Computed values

| Formula | Symmetry | System | Method | Remark | Result |
|---|---|---|---|---|---|
| TiB$_2$ (titanium diboride) | P6/mmm | vacancy-mediated migration of cadmium, substitutional on the Ti site, paired with V_Ti | r2SCAN | not checked against measurements; may not be converged with the cell's size | solute-vacancy binding energy (positive if they attract) 0.06 eV |
| C | Fd-3m | O on C's site, net spin 1 μB at charge +1 and 0 μB at charge 0 | DD-r2SCAN | the spin is unsure; may be a broken-symmetry spin state; such values missed their lab check | emission width at 0 K (hole capture at charge 0) 0.18 eV |
| the reaction HCOOH* → HCOO* + H* on Mo(321) precovered with 5.4 I per nm² | - | 1.11 nm² cell | optB88-vdW//rev-vdW-DF2 | the same calculation in rev-vdW-DF2 missed its lab check on clean surfaces' barriers; any barrier to entering the layer is left out | energy of the transition state relative to the gas-phase reactant -0.22 eV |
| gaseous WCl5(NMe3)⁺ | - | cation of: pentachloro(trimethylamine)tungsten | ωB97M-V//ωB97X-D3(BJ) | - | ground-state spin multiplicity 1 |
| Pca2₁ ZrO$_2$ | - | +3% biaxially strained (011) film, homogeneous polarization reversal by polar/spacer layer interchange | PBEsol | the same calculation in r2SCAN+rVV10 missed its lab check; real films switch at far lower fields | intrinsic coercive field from the path's steepest slope (forward) 7.9 MV/cm; intrinsic coercive field from the path's steepest slope (backward) 8.0 MV/cm |
| V_O–H pair near the SiO$_2$/GaN heterointerface on the polar faces | - | 2.5 Å from the Ga-face GaN (0001) interface (interface 1) into the amorphous SiO$_2$ | r2SCAN | one site in one model; the passivant doesn't stay bonded at the defect; the same calculation in HSE06 missed its lab check | transition level above valence band of GaN (+1/-1) 2.00 eV |
| AlN (aluminum nitride) | - | B$_\text{Al}$–Zr$_\text{Al}$ complex, charge -1, spin 1, about Cs symmetry, nucleus: N with 3 Al at 1.83 to 1.85 Å and 1 Zr at 2.40 Å, 2.4 Å from the atom with the most spin | HSE06 | sensitive to the k-mesh | isotropic ¹⁴N hyperfine coupling a 3.04 MHz; axial ¹⁴N hyperfine coupling b (A∥ = a + 2b) -0.84 MHz; quadrupole coupling eQVzz/h of ¹⁴N 0.18 MHz; field-gradient asymmetry η 0.50; net spin on the atom (in its Voronoi cell) 0.100 electrons; net s spin on the atom (in its PAW sphere) 0.002 electrons |
| amorphous In-Ga-Zn-O (In:Ga:Zn = 2:1:2) | - | In atom (bonded to 5 O; to 6 O without the defect; 2.28 Å from the defect) at an O vacancy (charge +2; the missing O was bonded to 2 In and 1 Zn; nearest metals In at 2.3 Å, Zn at 2.6 Å, Zn at 2.8 Å, In at 2.9 Å and Zn at 3.2 Å) | r2SCAN | not checked against measurements; a learned potential made the glass; without the cell's charged background, about 0.2 eV higher per unit of positive charge; with the core hole its sign may differ | initial-state In 1s binding-energy shift (relative to its element's mean in the defect-free film) 0.74 eV; initial-state In 1s binding-energy shift (relative to the same atom without the defect) 0.60 eV |
| SiHCl$_3$* → SiCl$_3$* + H* on NiSi(111) (Ni/Si-terminated) with 1.9 nm⁻² of preadsorbed acetylacetonate | - | 1.54 nm² cell, acac: acetylacetonate | harmonic transition-state theory on rev-vdW-DF2 | this method missed its lab check on clean surfaces' barriers; may be too fast, as any rise to the separated fragments isn't counted | log10 of the forward rate constant in s⁻¹ (200 °C) 7.5; log10 of the forward rate constant in s⁻¹ (300 °C) 8.2; log10 of the forward rate constant in s⁻¹ (400 °C) 8.8; log10 of the reaction probability per collision from the gas (300 °C, if the layer doesn't block it) -3.9 |
| SiClCH₃* → SiCH₃* + Cl* on Si/Ti-terminated Ti₅Si₃(0001) | - | - | harmonic transition-state theory on RPBE//rev-vdW-DF2 | the program warned about an electronic state; the barrier may be too low, as DFT didn't follow the whole path; the saddle is mainly another motion than the bond's breaking | log10 of the forward rate constant in s⁻¹ (200 °C) 12.6; log10 of the forward rate constant in s⁻¹ (300 °C) 12.8; log10 of the forward rate constant in s⁻¹ (400 °C) 12.9; log10 of the backward rate constant in s⁻¹ (300 °C, per site at unit coverages) 5.0 |
| second transition state in the aqueous cleavage of the Ge-Ge bond of Ge(OH)3-GeH3 (a cluster model of germanium) by acid hydrolysis with H3O⁺ | - | 3 further explicit waters, etchant at 1 mol/L, associative path; at this point: Ge-Ge breaks and 2 H transfers | ωB97M-V/SMD//B3LYP-D4 | - | Ge-Ge Wiberg bond order (bond to the leaving group) 0.10; intrinsic atomic orbital charge on the central Ge 1.77 e; intrinsic atomic orbital charge on the leaving Ge -0.38 e |
| short-circuited Rh/o-Hf$_{0.5}$Zr$_{0.5}$O$_2$/Rh heterostructure (polar Pca2_1 phase, all layers (111)-oriented) | - | 6 cation planes thick, ordered alloy, fcc Rh strained to fit the film, abrupt single-domain model, polarization counted from cubic fluorite, with 1/2 H added for each outermost cation at its top interface, polarized toward the top interface, at the interface that the polarization points toward | r2SCAN+rVV10 | not checked against measurements | areal density of contacts from the film's H to the electrode's Rh 11.0 per nm²; shortest length of contacts from the film's H to the electrode's Rh 1.69 Å; mean length of contacts from the film's H to the electrode's Rh 1.79 Å; areal density of contacts from the film's O to the electrode's Rh 6.6 per nm²; shortest length of contacts from the film's O to the electrode's Rh 2.03 Å; mean length of contacts from the film's O to the electrode's Rh 2.09 Å |
| a free-standing (101) film of 8 cation layers cut from polar orthorhombic (Pca21) Hf0.5Zr0.5O2 | - | polar axis c, Hf and Zr in alternate planes, with 3 HCl taken up on each face per 37 Å² cell | one-shot HSE06 on r2SCAN+rVV10 orbitals and geometries | not checked against measurements; includes the effect of the field from its faces' net charge; it may have no barrier to the lower form; only metastable | excess energy per surface area (mean of both faces, relative to the crystal and free HCl at 0 K) 0.141 J/m²; energy relative to the bulk monoclinic (P21/c) phase and free HCl at 0 K 106.7 meV per cation |
| cleavage of the Si–Si bond in the Si cluster model SiH$_2$(SiH$_3$)-SiH$_3$ by aqueous OH⁻ | - | 1 further explicit water, etchant at 1 mol/L, associative path | PBE0-D3(BJ)/SMD//B3LYP-D4 | this method missed its lab check; with so few waters the separated reactants lie too high, so the etchant seems too reactive | Gibbs energy of the reactant complex relative to the separated reactants (25 °C) 26.7 kJ/mol; Gibbs energy of the first intermediate relative to the separated reactants (adduct, 25 °C) 7.7 kJ/mol; Gibbs energy of the second transition state relative to the separated reactants (Si-Si breaks, 25 °C) 16.6 kJ/mol; Gibbs energy of the second intermediate relative to the separated reactants (with the bond broken and a new group on the center, 25 °C) 11.3 kJ/mol; Gibbs energy of the third transition state relative to the separated reactants (H transfer, 25 °C) 8.2 kJ/mol; Gibbs energy of the product complex relative to the separated reactants (25 °C) -60.2 kJ/mol |
| ZnTe (zinc telluride) | - | In$_\text{Zn}$, q = +1, defect density 1×10²⁰ cm⁻³, without phonon-carrier scattering | HSE06 (partly with r2SCAN force constants) + T-matrix and Boltzmann transport | the same calculation in r2SCAN missed its lab check on dopants that give free carriers; the change in the bonds probably reaches beyond the atoms calculated | lattice thermal conductivity at 300 K (with only the defect's mass change) 16.5 W/(m K) |
| bare Ru(0001) | - | C atom (bonded to O and Co; one of 2 alike) of intact adsorbed dicobalt hexacarbonyl tert-butylacetylene, coverage 0.63 per nm² | PBEsol ΔSCF on r2SCAN+rVV10 geometries | its lab check passed, but had no case like this; partly dissociated, with a bond stretched by over 18% | core-level C 1s binding energy (from the Fermi level, calibrated to one measured line) 285.90 eV |
| MFM capacitor at V = 0 (film: Pca21 HfO$_2$ (001), both electrodes: TiN (111) with Ti termination) | - | 8 cation planes thick, rock-salt TiN strained to fit the film, abrupt single-domain model, polarization counted from cubic fluorite, with 1 O removed for each outermost cation at its top interface, at the top electrode | PBEsol with a finer k-mesh on r2SCAN+rVV10 geometries | the same calculation in r2SCAN+rVV10 missed its lab check; electrons in the film probably pin an interface's barrier; includes any change in the interface's bonding | change in the electron barrier on polarization switching (pointing away from the electrode minus toward it) 0.80 eV |
| dissociation step Mo(HBr)(NH$_2$)Br(ad) → Mo(NH$_2$)Br(ad) + HBr(ad) on β-Mo$_2$N(001) with mixed Mo/N termination | - | - | RPBE//rev-vdW-DF2 | this method puts whole depositions too far uphill; the program warned about an electronic state | reaction energy (each species adsorbed separately) 0.03 eV |
| adsorbed CH$_3$CHCHN(CH$_3$)CH$_3$ on Al-terminated Ni$_2$Al$_3$(10$\bar{1}$1) | - | - | rev-vdW-DF2 | this method missed its lab check | adsorption energy (negative if bound) -2.20 eV; formation energy (against CH4(g), NH3(g) and H2(g)) 2.79 eV |
| adsorbate-free hexagonal La$_2$O$_3$(0001) | - | Hf atom (bonded to 4 Cl, and to O of the surface) of intact adsorbed HfCl4, at a coverage of 0.83/nm² | r2SCAN ΔSCF on r2SCAN+rVV10 geometries | not checked against measurements; less sure for a transition metal in a compound | initial-state part of the Hf 4f7/2 shift (relative to Hf bonded to 4 Cl in gaseous HfCl4) -1.57 eV |
| t-KNbO$_3$(001) (space group P4mm) between TiN(001) electrodes in short circuit | - | 17 cation planes thick, ending in KO, rock-salt TiN strained to fit the film, started as one domain, polarity named as it started | r2SCAN+rVV10 | not checked against measurements; the electrode is strained by up to 6.0%; the film split into two opposed domains, so its polarization and field are only means | out-of-plane strain in the film's middle (relative to the bulk at the same in-plane lattice) -0.9 % |
| gallium zinc oxide (amorphous, 2 Ga per 1 Zn) | - | O atom (bonded to 2 Ga and 1 Zn; 2.88 Å from the defect) at an O vacancy (charge 0; the missing O was bonded to 2 Ga and 1 Zn; nearest metals Ga at 1.5 Å, Ga at 1.6 Å, Zn at 1.6 Å, Zn at 3.7 Å and Ga at 3.8 Å) | r2SCAN | such values missed their lab check; a learned potential made the glass | quadrupole coupling C_Q of ¹⁷O 6.06 MHz; field-gradient asymmetry η 0.58 |
| anatase-phase TiO$_2$ in which 1 Y and 1 V replace Ti atoms in a cell of 16 formula units | - | lowest-energy configuration found, zero stress, space group P1, axes of the ideal anatase cell with a ≤ b | PBEsol | not checked against measurements; the cell is polar, so this may be a frozen ferroelectric's response; includes local shifts around the defects | ionic polarization from formal charges 6.7 μC/cm² |
| low-k OSG Si-O scission by HF$_2$⁻(aq) with NH$_4$⁺(aq) (cluster model Si(CH$_3$)$_2$(OH)-OSiH$_3$) | - | 1 M pre-complexed etchant, +3 explicit H2O, associative route | ωB97M-V/C-PCM//B3LYP-D4 | this method missed its lab check | Gibbs energy of the reactant complex relative to the separated reactants (25 °C) 24.6 kJ/mol; Gibbs energy of the first transition state relative to the separated reactants (Si-F forms, 25 °C) 76.1 kJ/mol; Gibbs energy of the intermediate relative to the separated reactants (adduct, 25 °C) 65.7 kJ/mol; Gibbs energy of the product complex relative to the separated reactants (25 °C) 30.2 kJ/mol |